Al₃C₃Lu [P6₃/mmc] by r2SCAN => B/G ratio 1.13, compressional wave velocity 8.11 km s⁻¹, vt 5.16 km s⁻¹, Debye sound velocity vD 5.67 km s⁻¹, θ_Debye 736 K, minimum lattice contribution to the thermal conductivity 1.9 W/m·K
Ga₁₂La₂Pt₇ [P-6] by r2SCAN => electronic density of states at the Fermi level N(EF) 0.23 per eV per atom
NiRh₂Ru₂ [C2/c], Ru-99 Mossbauer data by r2SCAN => isomeric shift of ruthenium referred to Ru metal -0.03 mm/s, Mössbauer quadrupole coupling of ruthenium -0.15 mm/s, Vzz(Ru) -1.89 ×10²¹ V/m², Ru quadrupolar asymmetry parameter ηQ 0.63
CdCuF₆K₂ [Cmmm] by r2SCAN+U => E_hull 29 meV atom⁻¹, volumetric mass density 4.10 g/cc
CsBiCdCl6 [P312] by r2SCAN+rVV10 shifted to the HSE06 gap => direct absorption edge (α = 1 μm⁻¹) 5.11 eV, calculated absorption onset relative to the band gap 0.05 eV, direct absorption edge (α = 10 μm⁻¹) 5.18 eV, α_dir(589 nm) 0.00 per μm, theoretical maximum power conversion efficiency of a 0.5 μm thick solar cell from direct absorption 0.0 %
CrGa₂MnRu₄ [P4/mmm] by r2SCAN => Vzz(Cr) 1.31 ×10²¹ V/m², Cr quadrupolar asymmetry parameter ηQ 0.35, absolute value of the nuclear quadrupole coupling constant of chromium 4.77 MHz, max. NQR freq. (Cr) 2.43 MHz, Vzz(Mn) -0.26 ×10²¹ V/m², Mn quadrupolar asymmetry parameter ηQ 0.53
PtSbZn [F-43m] by r2SCAN => ⟨V_Bader⟩(Pt) 23.2 Å^3, ⟨V_Bader⟩(Zn) 13.7 Å^3, ⟨V_Bader⟩(Sb) 22.4 Å^3
C₆H₁₃N₃O₁₁P₂Zn₂ [P-1] by r2SCAN+rVV10 => shortest Zn–O distance 1.90 angstrom
AlAuNi [I4mm] by r2SCAN => ε2 at 0.5 eV excluding the intraband (Drude) term 30, ε2 at 0.75 eV excluding the intraband (Drude) term 21, ε2 at 1 eV excluding the intraband (Drude) term 13, ε2 at 1.25 eV excluding the intraband (Drude) term 17, ε2 at 1.5 eV excluding the intraband (Drude) term 22, ε2 at 2 eV excluding the intraband (Drude) term 11
TiCoPt2 [P4/mmm] by r2SCAN => per-atom electron population of the occupied Ti(3d) states 2.8, normalized first moment of the occupied Ti 3d projected density of states about EF -2.99 eV, per-atom electron population of the occupied Co(3d) states 7.7, normalized first moment of the occupied Co 3d projected density of states about EF -2.33 eV, per-atom electron population of the occupied Pt(5d) states 8.9, normalized first moment of the occupied Pt 5d projected density of states about EF -4.34 eV
Al₄Cu₂LaNi [R-3m] by r2SCAN => per-atom electron population of the occupied La(5d) states 2.3, normalized first moment of the occupied La 5d projected density of states about EF -1.63 eV, per-atom electron population of the occupied La(4f) states 0.1, normalized first moment of the occupied La 4f projected density of states about EF -1.23 eV, per-atom electron population of the occupied Ni(3d) states 9.0, normalized first moment of the occupied Ni 3d projected density of states about EF -2.31 eV
C₄Ta₃Ti [Pm-3m] by r2SCAN => ⟨V_Bader⟩(Ti) 8.0 Å^3, ⟨V_Bader⟩(Ta) 10.6 Å^3, ⟨V_Bader⟩(C) 11.8 Å^3
C₁₄H₉CuNO₅ [P2₁] by r2SCAN+rVV10 => absolute value of the nuclear quadrupole coupling constant of copper 48.1 MHz, max. NQR freq. (Cu) 24.1 MHz
Zr5Ge3 [I4/mcm] by r2SCAN => ħω_p (intraband, unscreened) 2.56 eV, minimum unscreened plasma energy over polarizations 1.76 eV, lowest plasmon energy 17.41 eV, solar absorptance αs (opaque) 48 %, visible light transmittance of a 10 nm film 27 %, hyperbolic bandwidth 0.00 eV
Ge₁₀Li₈Nd₇ [Cmmm] by r2SCAN => electronic density of states at the Fermi level N(EF) 0.15 per eV per atom
CoIrLaO₆Ra [P1] by r2SCAN+U => average electron effective mass 3.20 m0
Ca₃NiSr [Pm-3m] by r2SCAN => plasma frequency 3.19 eV, root-mean-square Fermi velocity 5.40 ×10⁵ m/s, ρλ 26.8 ×10⁻¹⁶ Ω m², transport spin polarisation -39 %
IrSc₃Si₃ [C2/m] by r2SCAN => average interband ε₂ between 800 and 2500 nm 30
F₉FeGa₂ [P-3m1] by HSE06 => calculated bandgap energy 5.36 eV
Ag₂CoF₄ [Pbca] by r2SCAN+U => net magnetization 0.00 μB/atom
Ga₅La₄Pd₂ [P2/m] by r2SCAN => L* 80, a* (CIELAB colour) 0.00, b* 8, C* 8
Ir₄SbSn₃Sr₂ [P-4m2] by r2SCAN => calculated bandgap energy 0.00 eV
F₆NiSrZn [P-31c] by r2SCAN+U => valence band edge splitting ΔEv between spin channels 0.08 eV, onset of opposite-spin states above the bottom of the conduction band 0.08 eV
Bi5Nb2O12 [C2/m] by r2SCAN => normalized volume derivative of the magnetic moment, (V/M)(dM/dV) 0.08, B 96.5 GPa